Calculated properties

Within PBEsol+DMFT, Pb₂CrO₄ (space group I4/mmm) is found to have a maximum long-time d-shell magnetic moment in the paramagnetic phase of 1.826 Bohr magnetons, a max. instantaneous d moment of 2.344 Bohr magnetons and a quasiparticle mass renormalization of 3.505.
MgMn2O3 (space group Immm) was studied in MACE-MPA-0 (machine-learned potential) (remark: not the ground state), where its mean atomic volume equals 11.1 A^3/atom.
LiAlSe₂ (lithium aluminum diselenide) (space group P3̄m1) was studied in PET-MAD-S 1.6 (machine-learned potential), where its E_f equals -1.18 eV per atom.
Within EAM (force field), Ta₄AlW₅ (space group P4/mmm) (ε_biax = +0.5% in the (001) plane) is found to have a mean atomic volume of 16.9 A^3/atom.